Relaxed structures from a DFT study of Al on Si's site next to Al on Si's site in SiC (P63mc)

They can include metastable forms and reference structures, such as a clean host or a free molecule. Learned potentials proposed many of the starting structures, and made any amorphous part.

A periodic cell (Al2C200Si198, charge -1, net moment 1 μB), relaxed in DD-r2SCAN (15.1% exact exchange):
400
Lattice="15.3472 0 0 -7.6736 13.291 0 0 0 20.0951" pbc="T T T"
Si 3.078 0.011 0.009
Si 6.138 0.005 0
Si 9.206 0.001 0
Si 1.549 2.661 0.009
Si 4.611 2.662 -0.001
Si 7.676 2.66 -0.001
Si 10.743 2.659 -0.002
Si 0.001 5.309 0.003
Si 3.073 5.314 0
Si 6.141 5.318 -0.001
Si 9.21 5.317 -0.002
Si -1.537 7.974 0.001
Si 1.533 7.972 0.001
Si 4.603 7.973 0
Si 7.674 7.974 -0.002
Si -3.075 10.638 0.003
Si -0.004 10.633 0.001
Si 3.066 10.631 0.001
C 13.74 2.677 1.847
C 9.188 10.562 1.847
C 7.562 13.227 1.794
C 6.157 0.004 1.883
C 9.204 -0.001 1.883
C 3.145 0.055 1.856
C 1.62 2.697 1.856
C 4.638 2.678 1.882
C 7.68 2.661 1.882
C 10.729 2.657 1.882
C 0.004 5.31 1.885
C 3.081 5.331 1.883
C 6.145 5.321 1.882
C 9.21 5.318 1.882
C 12.274 5.319 1.882
C -1.535 7.975 1.885
C 1.532 7.972 1.885
C 4.601 7.972 1.883
C 7.665 7.964 1.882
C 10.743 7.971 1.882
C -3.073 10.64 1.885
C -0.004 10.632 1.885
C 3.061 10.628 1.885
C 6.121 10.611 1.881
C 4.576 13.287 1.881
Al 0.038 1.785 2.544
Si 3.1 1.79 2.499
Si 6.149 1.777 2.51
Si 9.206 1.772 2.511
Si 12.271 1.773 2.508
Si -1.532 4.418 2.511
Si 1.555 4.422 2.506
Si 4.613 4.437 2.51
Si 7.676 4.432 2.51
Si 10.742 4.428 2.511
Si -3.068 7.09 2.514
Si -0.001 7.082 2.512
Si 3.07 7.089 2.512
Si 6.137 7.087 2.512
Si 9.206 7.09 2.511
Si -1.542 9.75 2.512
Si 1.528 9.743 2.512
Si 4.595 9.739 2.513
Si 7.671 9.741 2.508
Si -4.614 9.756 2.511
Al -6.11 12.432 2.544
Si -3.067 12.427 2.506
Si 0 12.406 2.512
Si 3.057 12.401 2.513
Si 6.108 12.387 2.509
C 3.075 1.776 4.405
C 6.142 1.774 4.403
C 9.209 1.772 4.403
C 12.278 1.771 4.404
C -1.534 4.424 4.404
C 1.538 4.428 4.404
C 4.607 4.433 4.403
C 7.675 4.432 4.402
C 10.743 4.43 4.402
C -3.071 7.088 4.403
C -0.002 7.086 4.403
C 3.069 7.088 4.404
C 6.138 7.089 4.403
C 9.207 7.089 4.402
C -1.538 9.747 4.403
C 1.531 9.745 4.403
C 4.601 9.745 4.404
C 7.673 9.748 4.404
C -4.609 9.751 4.404
C -3.07 12.41 4.404
C -0.001 12.405 4.404
C 3.066 12.403 4.404
C 6.137 12.404 4.405
C 0.004 1.768 4.501
C -6.141 12.412 4.501
Si 3.06 0.003 5.037
Si 6.135 0.002 5.022
Si 9.207 0 5.023
Si 12.28 0 5.022
Si -1.523 2.646 5.037
Si 1.533 2.649 5.037
Si 4.602 2.657 5.023
Si 7.674 2.658 5.023
Si 10.747 2.656 5.022
Si -3.067 5.312 5.021
Si 0.003 5.309 5.019
Si 3.069 5.313 5.022
Si 6.139 5.317 5.023
Si 9.209 5.317 5.022
Si -4.606 7.98 5.021
Si -1.536 7.974 5.022
Si 1.533 7.972 5.022
Si 4.603 7.974 5.023
Si 7.673 7.979 5.022
Si -6.144 10.649 5.037
Si -3.075 10.639 5.019
Si -0.003 10.633 5.022
Si 3.067 10.632 5.023
Si 6.139 10.635 5.022
Si 0.006 0.004 5.055
C 3.078 0.007 6.928
C 6.14 0.002 6.91
C 9.208 0 6.909
C 12.276 0 6.911
C 1.545 2.663 6.928
C 4.608 2.661 6.912
C 7.675 2.659 6.909
C 10.742 2.659 6.91
C 13.803 2.662 6.926
C -3.07 5.316 6.908
C 0 5.315 6.908
C 3.071 5.317 6.91
C 6.14 5.317 6.909
C 9.209 5.317 6.908
C -4.605 7.975 6.908
C -1.536 7.974 6.908
C 1.534 7.974 6.908
C 4.604 7.974 6.909
C 7.674 7.974 6.91
C -3.071 10.634 6.908
C -0.001 10.633 6.908
C 3.068 10.632 6.909
C 6.138 10.632 6.911
C 9.207 10.624 6.926
C 7.663 13.285 6.944
Si 1.534 0.886 7.545
Si 4.606 0.889 7.543
Si 7.673 0.887 7.535
Si 10.743 0.886 7.536
Si 13.81 0.887 7.548
Si 0.001 3.541 7.539
Si 3.073 3.545 7.543
Si 6.14 3.545 7.536
Si 9.209 3.545 7.535
Si 12.276 3.545 7.542
Si -1.534 6.201 7.534
Si 1.535 6.2 7.534
Si 4.604 6.202 7.535
Si 7.674 6.203 7.535
Si 10.744 6.203 7.534
Si -3.071 8.862 7.534
Si -0.001 8.86 7.534
Si 3.069 8.86 7.535
Si 6.139 8.861 7.536
Si 9.208 8.859 7.542
Si -4.607 11.522 7.539
Si -1.537 11.521 7.534
Si 1.534 11.519 7.535
Si 4.604 11.519 7.536
Si 7.673 11.517 7.548
C 1.535 0.886 9.437
C 4.607 0.889 9.434
C 7.674 0.887 9.427
C 10.742 0.887 9.428
C 13.808 0.887 9.438
C 0 3.545 9.432
C 3.073 3.546 9.434
C 6.14 3.545 9.428
C 9.208 3.545 9.427
C 12.274 3.547 9.432
C -1.535 6.202 9.426
C 1.535 6.202 9.427
C 4.605 6.203 9.427
C 7.674 6.202 9.427
C 10.743 6.203 9.426
C -3.07 8.861 9.426
C 0 8.861 9.426
C 3.069 8.86 9.426
C 6.138 8.86 9.428
C 9.208 8.857 9.432
C -4.604 11.519 9.432
C -1.535 11.52 9.427
C 1.534 11.519 9.426
C 4.603 11.519 9.428
C 7.672 11.515 9.438
Si 3.07 0.001 10.05
Si 6.139 0.001 10.048
Si 9.208 0 10.046
Si 12.276 0 10.05
Si 1.536 2.659 10.05
Si 7.674 2.659 10.046
Si 10.742 2.659 10.048
Si -3.07 5.317 10.048
Si 0 5.316 10.047
Si 3.07 5.317 10.048
Si 6.139 5.317 10.046
Si 9.208 5.317 10.046
Si -4.604 7.974 10.048
Si -1.535 7.975 10.046
Si 1.534 7.974 10.046
Si 4.604 7.974 10.046
Si 7.673 7.974 10.048
Si -3.07 10.633 10.047
Si -0.001 10.633 10.046
Si 3.069 10.633 10.046
Si 6.138 10.632 10.05
Si 15.346 0 10.05
Si -1.536 2.659 10.05
Si 4.606 2.66 10.051
Si -6.139 10.631 10.05
C -0.001 0 11.935
C 3.07 0 11.934
C 6.14 0 11.932
C 9.208 0 11.931
C 12.276 -0.001 11.933
C -1.535 2.659 11.934
C 1.535 2.659 11.934
C 4.605 2.659 11.934
C 7.674 2.658 11.931
C 10.742 2.658 11.932
C -3.07 5.318 11.932
C 0 5.318 11.932
C 3.069 5.318 11.932
C 6.139 5.317 11.931
C 9.208 5.317 11.93
C -4.603 7.974 11.932
C -1.535 7.975 11.931
C 1.534 7.975 11.931
C 4.603 7.975 11.931
C 7.673 7.974 11.932
C -6.138 10.632 11.934
C -3.069 10.633 11.932
C 0 10.633 11.931
C 3.068 10.632 11.93
C 6.137 10.632 11.933
Si 0 1.773 12.561
Si 3.07 1.773 12.561
Si 6.139 1.772 12.56
Si 9.208 1.772 12.559
Si 12.277 1.772 12.56
Si -1.535 4.431 12.56
Si 1.534 4.431 12.561
Si 4.604 4.431 12.56
Si 7.674 4.431 12.559
Si 10.743 4.431 12.559
Si -3.069 7.089 12.559
Si 0 7.089 12.56
Si 3.069 7.089 12.559
Si 6.138 7.089 12.559
Si 9.208 7.089 12.559
Si -4.603 9.747 12.56
Si -1.535 9.747 12.56
Si 1.534 9.746 12.559
Si 4.602 9.746 12.559
Si 7.673 9.747 12.56
Si -6.139 12.405 12.561
Si -3.069 12.405 12.561
Si 0 12.404 12.559
Si 3.068 12.404 12.559
Si 6.138 12.405 12.56
C 0 1.773 14.449
C 3.07 1.773 14.449
C 6.14 1.772 14.448
C 9.208 1.771 14.448
C 12.277 1.772 14.448
C -1.535 4.432 14.448
C 1.535 4.431 14.45
C 4.604 4.432 14.448
C 7.674 4.431 14.448
C 10.743 4.431 14.448
C -3.069 7.089 14.448
C 0 7.089 14.45
C 3.068 7.09 14.448
C 6.137 7.089 14.448
C 9.208 7.089 14.448
C -4.603 9.746 14.448
C -1.535 9.747 14.45
C 1.533 9.746 14.449
C 4.601 9.746 14.448
C 7.673 9.747 14.448
C -6.138 12.405 14.449
C -3.069 12.405 14.45
C 0 12.404 14.448
C 3.067 12.404 14.448
C 6.138 12.405 14.448
Si 0 0 15.07
Si 3.07 0.001 15.072
Si 6.14 0 15.07
Si 9.207 -0.001 15.07
Si 12.276 -0.001 15.067
Si -1.534 2.66 15.069
Si 1.535 2.659 15.072
Si 4.605 2.659 15.068
Si 7.674 2.658 15.07
Si 10.742 2.658 15.068
Si -3.069 5.318 15.069
Si 0 5.316 15.072
Si 3.069 5.318 15.07
Si 6.138 5.317 15.07
Si 9.208 5.317 15.07
Si -4.603 7.975 15.069
Si -1.535 7.975 15.072
Si 1.534 7.975 15.072
Si 4.603 7.975 15.07
Si 7.672 7.975 15.068
Si -6.138 10.633 15.069
Si -3.07 10.633 15.072
Si -0.001 10.633 15.072
Si 3.068 10.632 15.071
Si 6.136 10.632 15.067
C -0.001 0 16.95
C -1.536 2.661 16.948
C 4.607 2.66 16.947
C 10.741 2.658 16.949
C 7.672 7.974 16.949
C -6.137 10.631 16.948
C 6.134 10.63 16.947
C 4.599 13.289 16.947
C 3.071 0.001 16.952
C 6.141 0 16.951
C 9.207 -0.001 16.953
C 1.536 2.659 16.952
C 7.675 2.659 16.952
C -3.069 5.318 16.95
C 0 5.316 16.954
C 3.07 5.319 16.951
C 6.139 5.317 16.952
C 9.209 5.317 16.952
C -4.603 7.974 16.95
C -1.535 7.975 16.955
C 1.534 7.974 16.955
C 4.603 7.974 16.953
C -3.07 10.634 16.954
C -0.001 10.633 16.955
C 3.067 10.632 16.954
Si 1.536 0.887 17.586
Si 4.607 0.89 17.58
Si 7.673 0.887 17.583
Si 10.741 0.886 17.581
Si 13.806 0.887 17.572
Si 0.001 3.542 17.587
Si 3.074 3.546 17.58
Si 6.14 3.545 17.581
Si 9.209 3.545 17.582
Si 12.275 3.546 17.577
Si -1.534 6.202 17.585
Si 1.535 6.201 17.585
Si 4.604 6.202 17.583
Si 7.674 6.203 17.582
Si 10.743 6.203 17.582
Si -3.07 8.862 17.585
Si -0.001 8.86 17.585
Si 3.068 8.86 17.584
Si 6.138 8.86 17.581
Si 9.208 8.858 17.577
Si -4.605 11.522 17.587
Si -1.536 11.52 17.585
Si 1.533 11.519 17.584
Si 4.602 11.518 17.582
Si 7.671 11.513 17.572
C 13.796 0.89 19.449
C 7.668 11.503 19.449
C 1.533 0.886 19.47
C 4.613 0.894 19.458
C 7.675 0.888 19.471
C 10.739 0.887 19.47
C 0.001 3.541 19.473
C 3.08 3.549 19.458
C 6.145 3.548 19.468
C 9.209 3.546 19.47
C 12.27 3.548 19.458
C -1.534 6.202 19.474
C 1.535 6.201 19.474
C 4.606 6.204 19.471
C 7.675 6.203 19.47
C 10.744 6.203 19.47
C -3.07 8.862 19.474
C -0.001 8.86 19.474
C 3.068 8.859 19.473
C 6.137 8.857 19.47
C 9.208 8.853 19.458
C -4.607 11.522 19.473
C -1.536 11.521 19.474
C 1.532 11.519 19.473
C 4.6 11.517 19.471
Si 12.274 0 20.093
Si 13.805 2.658 20.091
Si -3.069 5.315 20.092
Si -4.606 7.976 20.092
Si 6.136 10.63 20.093
Si 9.204 10.627 20.091
Si 7.659 13.283 20.062

A periodic cell (Al2C200Si198, charge -2), relaxed in DD-r2SCAN (15.1% exact exchange):
400
Lattice="15.3472 0 0 -7.6736 13.291 0 0 0 20.0951" pbc="T T T"
Si 0 0.001 0
Si 3.069 0 0.001
Si 6.138 0.001 0
Si 9.208 0.001 -0.002
Si 12.277 0.001 -0.002
Si -1.536 2.659 0.001
Si 1.534 2.658 0
Si 4.604 2.658 0
Si 7.674 2.659 0.001
Si 10.742 2.659 -0.001
Si -3.07 5.317 -0.001
Si -0.001 5.317 0
Si 3.069 5.316 -0.001
Si 6.139 5.317 0
Si 9.208 5.317 -0.001
Si -4.605 7.974 0
Si -1.536 7.974 -0.001
Si 7.673 7.974 -0.001
Si -6.139 10.633 0.001
Si -3.07 10.633 0.001
C -0.001 0 1.884
C 3.069 0 1.884
C 6.139 0 1.884
C 9.208 0 1.882
C 12.277 0 1.882
C 1.534 2.659 1.885
C 4.604 2.659 1.885
C 7.674 2.658 1.885
C 10.742 2.658 1.883
C 13.811 2.658 1.885
C -3.07 5.317 1.883
C -0.001 5.318 1.884
C 3.069 5.318 1.882
C 6.139 5.318 1.884
C 9.208 5.317 1.883
C -4.605 7.975 1.883
C -1.535 7.975 1.882
C 1.535 7.975 1.882
C 4.603 7.975 1.882
C 7.673 7.975 1.882
C -6.14 10.633 1.885
C -3.069 10.633 1.885
C 0 10.633 1.882
C 3.069 10.633 1.882
C 6.137 10.633 1.882
Si 0 1.772 2.514
Si 3.069 1.772 2.516
Si 6.138 1.772 2.514
Si 9.208 1.772 2.513
Si 12.277 1.772 2.513
Si -1.535 4.431 2.513
Si 1.535 4.431 2.513
Si 4.603 4.431 2.513
Si 7.673 4.431 2.513
Si 10.742 4.431 2.513
Si -3.07 7.089 2.513
Si 0 7.09 2.512
Si 3.069 7.089 2.513
Si 6.138 7.09 2.512
Si 9.208 7.089 2.513
Si -4.605 9.748 2.514
Si -1.534 9.747 2.512
Si 1.534 9.747 2.512
Si 4.604 9.747 2.512
Si 7.672 9.747 2.512
Si -6.139 12.406 2.516
Si -3.071 12.406 2.516
Si 0 12.405 2.513
Si 3.069 12.405 2.513
Si 6.138 12.405 2.513
C -0.001 1.773 4.4
C 3.069 1.773 4.402
C 6.139 1.773 4.4
C 9.208 1.772 4.401
C 12.276 1.772 4.401
C -1.535 4.431 4.401
C 1.534 4.433 4.398
C 4.603 4.433 4.398
C 7.673 4.431 4.401
C 10.742 4.431 4.402
C -3.07 7.089 4.401
C 0 7.091 4.4
C 3.069 7.09 4.401
C 6.138 7.091 4.4
C 9.207 7.089 4.401
C -4.605 9.747 4.4
C -1.533 9.747 4.398
C 1.535 9.747 4.401
C 4.603 9.747 4.401
C 7.671 9.747 4.398
C -6.139 12.406 4.402
C -3.07 12.406 4.402
C 0.001 12.405 4.399
C 3.069 12.405 4.401
C 6.137 12.405 4.399
Si -0.001 0 5.027
Si 3.069 0.001 5.04
Si 6.139 0 5.027
Si 9.207 0 5.026
Si 12.277 0 5.026
Si -1.534 2.657 5.026
Si 1.535 2.66 5.027
Si 4.602 2.66 5.027
Si 7.672 2.657 5.026
Si 10.742 2.658 5.025
Si -3.069 5.317 5.025
Si 0.001 5.318 5.024
Si 3.069 5.317 5.026
Si 6.137 5.318 5.024
Si 9.207 5.317 5.025
Si -4.605 7.977 5.026
Si -1.534 7.977 5.025
Si 1.534 7.976 5.025
Si 4.603 7.976 5.025
Si 7.672 7.976 5.025
Si -3.068 10.634 5.025
Si -0.001 10.634 5.026
Si 3.069 10.633 5.025
Si 6.138 10.634 5.025
Si 9.206 10.634 5.025
C 3.069 0.001 6.916
C 6.143 -0.001 6.899
C 9.209 0 6.906
C 12.276 0 6.906
C 15.342 -0.001 6.899
C 1.533 2.666 6.898
C 4.605 2.666 6.898
C 7.675 2.658 6.904
C 10.742 2.658 6.906
C 13.81 2.658 6.904
C -3.07 5.317 6.906
C -0.001 5.321 6.901
C 3.069 5.319 6.905
C 6.139 5.321 6.901
C 9.208 5.317 6.906
C -4.605 7.976 6.907
C -1.534 7.975 6.905
C 1.534 7.976 6.907
C 4.603 7.976 6.907
C 7.672 7.975 6.904
C -3.064 10.63 6.896
C 0.001 10.633 6.906
C 3.069 10.633 6.907
C 6.137 10.633 6.906
C 9.202 10.63 6.896
Si 7.672 0.885 7.541
Si 10.742 0.885 7.539
Si 13.813 0.885 7.541
Si -0.001 3.548 7.537
Si 3.069 3.542 7.543
Si 6.139 3.548 7.537
Si 9.207 3.544 7.537
Si 12.278 3.544 7.537
Si -1.534 6.204 7.537
Si 1.535 6.202 7.538
Si 4.603 6.202 7.538
Si 7.672 6.204 7.537
Si 10.742 6.205 7.538
Si -3.068 8.864 7.54
Si -0.001 8.862 7.538
Si 3.069 8.861 7.538
Si 6.139 8.862 7.538
Si 9.206 8.864 7.54
Si -4.605 11.507 7.548
Si -1.539 11.522 7.539
Si 1.533 11.52 7.539
Si 4.604 11.52 7.539
Si 7.676 11.522 7.539
Si 1.525 0.894 7.554
Si 4.613 0.894 7.554
C 1.457 0.935 9.395
C 4.681 0.935 9.395
C 7.691 0.886 9.427
C 10.742 0.886 9.426
C 13.794 0.886 9.427
C 3.069 3.545 9.424
C 9.212 3.546 9.424
C 12.273 3.546 9.424
C -0.018 3.567 9.412
C 6.156 3.567 9.412
C -1.537 6.205 9.424
C 1.534 6.205 9.426
C 4.604 6.205 9.426
C 7.674 6.205 9.424
C 10.742 6.202 9.424
C -3.059 8.845 9.425
C 9.197 8.845 9.425
C 0.001 8.861 9.426
C 3.069 8.861 9.426
C 6.137 8.861 9.426
C -4.605 11.422 9.385
C -1.536 11.52 9.425
C 1.535 11.519 9.427
C 4.603 11.519 9.427
C 7.674 11.52 9.425
Si 0.005 0.016 10.044
Si 6.132 0.016 10.044
Si 9.21 0.002 10.049
Si 12.275 0.002 10.049
Si -1.535 2.661 10.045
Si 1.513 2.659 10.049
Si 4.625 2.659 10.049
Si 7.673 2.661 10.045
Si 10.742 2.659 10.047
Si -3.07 5.317 10.045
Si -0.006 5.319 10.047
Si 3.069 5.307 10.049
Si 6.143 5.319 10.047
Si 9.208 5.317 10.045
Si -4.605 7.976 10.044
Si -1.535 7.972 10.048
Si 1.534 7.974 10.048
Si 4.604 7.974 10.048
Si 7.673 7.972 10.048
Si -6.126 10.627 10.041
Si -3.083 10.627 10.041
Si -0.007 10.637 10.047
Si 3.069 10.633 10.048
Si 6.145 10.637 10.047
Al -4.605 13.286 10.053
C 0 0 11.933
C 6.137 0 11.933
C 1.461 2.702 11.901
C 4.676 2.702 11.901
C 7.689 2.658 11.931
C 10.742 2.658 11.931
C 13.796 2.658 11.931
C -3.072 5.318 11.93
C -0.009 5.333 11.932
C 3.069 5.316 11.932
C 6.146 5.333 11.932
C 9.209 5.318 11.93
C -1.533 7.974 11.933
C 1.535 7.976 11.932
C 4.603 7.976 11.932
C 7.671 7.974 11.933
C 10.743 7.972 11.931
C -3.06 10.616 11.932
C 0 10.633 11.932
C 3.069 10.633 11.932
C 6.137 10.633 11.932
C 9.198 10.616 11.932
C 1.536 13.289 11.933
C 4.602 13.289 11.933
C -4.605 13.204 11.994
Si 0.006 1.783 12.547
Si 6.132 1.783 12.547
Si 1.523 4.418 12.547
Si 4.615 4.418 12.547
Al 3.069 1.761 12.563
Si 9.209 1.773 12.556
Si 12.276 1.773 12.556
Si -1.534 4.43 12.554
Si 7.672 4.43 12.554
Si 10.742 4.43 12.556
Si -3.07 7.09 12.556
Si -0.003 7.09 12.558
Si 3.069 7.082 12.556
Si 6.141 7.09 12.558
Si 9.208 7.09 12.556
Si -1.539 9.746 12.556
Si 1.533 9.748 12.557
Si 4.605 9.748 12.557
Si 7.677 9.746 12.556
Si -4.605 9.751 12.554
Si -6.115 12.402 12.56
Si -3.094 12.402 12.56
Si -0.01 12.41 12.556
Si 3.069 12.406 12.559
Si 6.148 12.41 12.556
C -1.536 4.431 14.449
C 1.532 4.43 14.45
C 4.606 4.43 14.45
C 7.674 4.43 14.449
C 10.742 4.43 14.449
C -3.07 7.088 14.45
C 9.208 7.088 14.45
C 0 1.773 14.452
C 6.137 1.773 14.452
C 9.208 1.772 14.451
C 12.277 1.772 14.451
C 0 7.089 14.452
C 3.069 7.088 14.45
C 6.138 7.089 14.452
C -4.605 9.747 14.452
C -1.534 9.744 14.452
C 1.535 9.747 14.45
C 4.603 9.747 14.451
C 7.671 9.744 14.452
C -6.148 12.398 14.467
C -3.061 12.398 14.467
C 0.001 12.405 14.451
C 3.069 12.405 14.452
C 6.137 12.405 14.451
C 3.069 1.779 14.551
Si 0.004 0.001 15.067
Si 3.069 0.011 15.069
Si 6.134 0.001 15.067
Si 9.206 0 15.067
Si 12.279 0 15.067
Si -1.529 2.656 15.066
Si 1.547 2.651 15.079
Si 4.591 2.651 15.079
Si 7.666 2.656 15.066
Si 10.742 2.657 15.067
Si -3.068 5.316 15.067
Si 0.004 5.312 15.066
Si 3.069 5.309 15.061
Si 6.134 5.312 15.066
Si 9.206 5.316 15.067
Si -4.605 7.978 15.067
Si -1.534 7.975 15.068
Si 1.535 7.973 15.067
Si 4.603 7.973 15.067
Si 7.672 7.975 15.068
Si -6.14 10.637 15.071
Si -3.069 10.637 15.071
Si -0.002 10.634 15.067
Si 3.069 10.633 15.068
Si 6.14 10.634 15.067
C -0.002 0.001 16.959
C 6.14 0.001 16.959
C 9.208 0.001 16.956
C 12.277 0.001 16.956
C -1.537 2.659 16.957
C 1.524 2.664 16.974
C 4.614 2.664 16.974
C 7.675 2.659 16.957
C 10.743 2.659 16.955
C -3.07 5.316 16.955
C -0.002 5.317 16.956
C 3.069 5.315 16.954
C 6.14 5.317 16.957
C 9.208 5.316 16.955
C -4.605 7.973 16.956
C -1.536 7.974 16.956
C 1.534 7.974 16.955
C 4.604 7.974 16.955
C 7.674 7.974 16.956
C -3.07 10.629 16.961
C -0.001 10.633 16.955
C 3.069 10.633 16.955
C 6.138 10.633 16.956
C 9.208 10.629 16.961
C -4.605 13.281 16.971
Si 1.537 0.887 17.584
Si 4.601 0.887 17.584
Si 7.671 0.887 17.582
Si 10.742 0.886 17.581
Si 13.814 0.887 17.582
Si -0.002 3.545 17.588
Si 3.069 3.541 17.584
Si 6.14 3.545 17.588
Si 9.207 3.544 17.581
Si 12.278 3.544 17.581
Si -1.535 6.202 17.581
Si 1.535 6.2 17.58
Si 4.603 6.2 17.58
Si 7.672 6.202 17.581
Si 10.743 6.202 17.581
Si -3.07 8.861 17.583
Si -0.001 8.861 17.58
Si 3.069 8.86 17.581
Si 6.139 8.861 17.581
Si 9.208 8.861 17.583
Si -4.605 11.518 17.588
Si -1.537 11.521 17.582
Si 1.533 11.52 17.581
Si 4.604 11.52 17.581
Si 7.675 11.521 17.582
C 1.533 0.886 19.479
C 4.604 0.886 19.479
C 7.674 0.887 19.475
C 10.742 0.887 19.473
C 13.811 0.887 19.475
C -0.004 3.546 19.48
C 3.069 3.545 19.478
C 6.142 3.546 19.48
C 9.209 3.545 19.474
C 12.276 3.545 19.474
C -1.536 6.203 19.474
C 1.534 6.203 19.473
C 4.604 6.203 19.473
C 7.674 6.203 19.474
C 10.742 6.202 19.473
C -3.07 8.859 19.476
C -0.001 8.861 19.473
C 3.069 8.861 19.473
C 6.138 8.861 19.473
C 9.208 8.859 19.476
C -4.605 11.516 19.481
C -1.535 11.519 19.475
C 1.534 11.519 19.473
C 4.603 11.519 19.473
C 7.673 11.519 19.475
Si 1.534 7.974 20.093
Si 4.604 7.974 20.093
Si -0.001 10.633 20.093
Si 3.069 10.633 20.093
Si 6.139 10.633 20.093
